Simulation summary

At the DFT-r2SCAN level, Ni_Ir in rhombohedral SrIr2Zn (R-3m, No. 166) (1 in 16) shows a N(E) within ~0.4 eV of E_F of 0.618 states/eV per atom.
At the HSE12s level, Zn_In in tetragonal In2CuMnS4 (I-42m, No. 121) (1 in 8) (remark: doubtful: the cells may differ in a second way, such as a distortion that only some of them made, so their differences needn't come from the stated change) shows a N(E) within ~0.4 eV of E_F of 0.110 states/eV per atom, a degree of spin polarisation around E_F of -13.13 % and a net spin magnetisation per cell of 19.75 Bohr magnetons.
At the PET-MAD-S 1.6 (machine-learned potential) level, the (11-20) surface of RaCd2P2 (P-3m1) (4.4 Å film) shows a surface energy per unit area of 0.60 J m-2.
According to DFT-r2SCAN, v_Rb^0 in tetragonal RbClF (I4/mmm, No. 139) (30-atom cell) has a net spin magnetisation per cell of 1 Bohr magnetons and a maximum site-projected spin moment of 0.074 Bohr magnetons.
At the DFT-HSE06 level, the (001) surface of Ru3Rh2CoAl6 (Immm) (18.8 Å film) (remark: doubtful: it includes the strain energy of another functional's geometry) shows a surface energy per unit area of 2.43 J m-2.
At the vdW-DF2 level, Lu_Nb in trigonal Ba3SrNb2O9 (P-3m1, No. 164) (1 in 4) shows a net spin magnetisation per cell of 1.997 Bohr magnetons and a maximum site-projected spin moment of 0.630 Bohr magnetons.
According to r²SCAN+D4, Cu_i^0 in orthorhombic MgLaNO (Pca2_1, No. 29) (32-atom cell) has a calculated max. energy gap near E_F of 1.277 eV and a calculated HOMO-LUMO gap of 0.000 eV.
According to r²SCAN+SOC, a neutral Ge vacancy (site 4 of 4) in Rh3IrGe4 (Pm) (32-atom cell, from the pure elements) (remark: doubtful: it includes the strain energy of another functional's geometry) has a formation energy of 3.13 eV.
According to DFT (LDA), rhombohedral Al3GaSb3As (R3m, No. 160) has a calculated max. energy gap near E_F of 0.222 eV and a calculated HOMO-LUMO gap of 0.222 eV.
At the DFT-PBEsol level, W substituting for Sc in ScZrN2 (P4/mmm) (25% W) shows a N(E) within ~0.4 eV of E_F of 0.305 states/eV per atom.
At the vdW-DF-cx level, Au_Pd (site 2 of 2) in monoclinic Pd2NiAg3Sn2 (Pm, No. 6) (1 in 8) (remark: doubtful: it includes the strain energy of another functional's geometry) shows a substitution energy of 0.49 eV.
At the mBJ level, Cu_Al in AlAs (aluminum arsenide) (1 in 16) (remark: doubtful: the moment doesn't fit the electron count, so bands are partly filled on this k-mesh) shows a net spin magnetisation per cell of 0.889 Bohr magnetons and a maximum site-projected spin moment of 0.202 Bohr magnetons.
At the DFT-r2SCAN level, the (001) surface of IrPtGe2 (P21/m) (12.4 Å film) shows a surface energy per unit area of 1.59 J m-2.
At the DFT-r2SCAN level, v_Zr^0 in hexagonal Hf3ZrN4 (P-6m2, No. 187) (32-atom cell) shows a mean outward NN displacement Δr around the defect of 0.088 angstrom and a greatest distance moved by any host atom of 0.089 angstrom.
According to HSEsol, the (100) surface of Sr3AsSb (Pmmn) (9.5 Å film) has an EA of 2.52 eV.
According to DFT (LDA), Va_V^0 in orthorhombic Ta2VRu5 (Pbam, No. 55) (32-atom cell, from the pure elements) (remark: doubtful: it includes the strain energy of another functional's geometry) has a formation energy of 3.84 eV.